Computed values

Sr₂CaMoN₄ [Pmn2₁]; r2SCAN; electric field gradient Vzz at Sr: -4.69 ×10²¹ V/m²; Sr quadrupolar asymmetry parameter ηQ: 0.16; abs(CQ) for Sr: 34.6 MHz; highest zero-field quadrupole resonance frequency of the Sr nuclei: 5.75 MHz; electric field gradient Vzz at Ca: 1.66 ×10²¹ V/m²; Ca quadrupolar asymmetry parameter ηQ: 0.23
Cs₅BrF₄ [C2/m]; r2SCAN+rVV10; electric field gradient Vzz at Br: -2.68 ×10²¹ V/m²; Br quadrupolar asymmetry parameter ηQ: 0.90; abs(CQ) for Br: 20.0 MHz; highest zero-field quadrupole resonance frequency of the Br nuclei: 11.3 MHz
GdYCu2O2Te2 [P4mm]; r2SCAN; electric field gradient Vzz at Gd: 15.4 ×10²¹ V/m²; Gd quadrupolar asymmetry parameter ηQ: 0.00; abs(CQ) for Gd: 474 MHz; highest zero-field quadrupole resonance frequency of the Gd nuclei: 237 MHz; electric field gradient Vzz at Y: 9.24 ×10²¹ V/m²; Y quadrupolar asymmetry parameter ηQ: 0.00
Mg16ZrAl12 [R3m]; r2SCAN; electric field gradient Vzz at Zr: -0.68 ×10²¹ V/m²; Zr quadrupolar asymmetry parameter ηQ: 0.00; abs(CQ) for Zr: 2.91 MHz; highest zero-field quadrupole resonance frequency of the Zr nuclei: 0.873 MHz